Simulation summary

With DFT (PBEsol), we obtain for the Ir_Ni defect in L12 Ni₃Fe (space group #221) (on 1 of 24 sublattice sites) (remark: doubtful) a total spin moment per cell of 36.95 μB.
With r2SCAN meta-GGA, we obtain for the VNi₂Zn (110) surface (space group #123) (film thickness 7.2 Å) a nearest-neighbor distance averaged over all atoms of 2.454 Å, a z_max − z_min of the slab's atomic positions of 5.792 Å and a separation of the closest pair of atoms of 2.423 Å.
Calculations on NdScO4 (space group Cm) with SevenNet-0 (machine-learned potential) yield an average volume per atom of 12.8 A^3/atom.
Calculations on Y₂HfP₃ (space group #139) with r2SCAN meta-GGA yield an average volume per atom of 20.9 A^3/atom.
With OFR2, we obtain for RhPt₃Zn₄ (space group #123) (remark: doubtful: it includes the strain energy of another functional's geometry) an enthalpy of formation of -0.53 eV/atom.
With PET-OMAD-S (machine-learned potential), we obtain for the Ca_Lu defect in LiLuPdGe (space group #216) (on 1 of 8 sublattice sites) a substitution energy E_sub of 0.32 eV.
Calculations on a sheet of InGeTe (space group R-3m) (2 layers) with TASK yield a calculated E_gap of 0.33 eV.
Calculations on the (010) surface of Sn6S2SeTe3 (space group C2/m) (6.4 Å film) with DFT-LDA (remark: doubtful: it includes the strain energy of another functional's geometry) yield a surface energy of 0.61 J/m².
Calculations on the Zr₆PdTe₂ (10-10) surface (space group #189) (film thickness 6.7 Å) with r²SCAN+SOC yield a calculated E_gap of 0.00 eV.
With DFT (PBEsol), we obtain for ordered Mg₀.₅Zn₁.₅AgF₅ (space group #8) a bulk modulus B0 of 74 GPa.
Calculations on Sr₂Cu₂BiSb (space group #12) with r2SCAN meta-GGA yield a density of 6.519 g/cm^3, a nearest-neighbor distance averaged over all atoms of 2.875 Å, an a of 19.52 Å, a b of 4.567 Å, a unit-cell parameter c of 7.918 Å and a lattice angle β of the conventional cell of 113.9 deg.
With PET-OMat-S (machine-learned potential), we obtain for Mg3Y3LuCo2 (space group Pm) a shear sound speed (polycrystalline) of 2.237 km/s and a Debye temperature from elastic constants of 258.9 K.
With r²SCAN+D3(BJ), we obtain for Zr3TiS4Se4 (space group Cm) a calculated E_gap of 0.51 eV.
With r2SCAN meta-GGA, we obtain for Ca4ZnCu5Al2 (space group Amm2) a shear sound speed (polycrystalline) of 2.892 km/s and a Debye temperature from elastic constants of 362.9 K.
Calculations on IrNiSe₄ (space group #12) with r²SCAN-L yield a density of states within about 0.2 eV of the Fermi energy of 0.400 states/eV per atom.
Calculations on the neutral As_Sb defect (site 1 of 4) in ordered InP₀.₃₇₅As₀.₁₂₅Sb₀.₅ (space group #6) (relative to the pure elements, supercell of 32 atoms) with MACE-MPA-0+D3(BJ) (machine-learned potential) yield an energy of formation of -0.34 eV.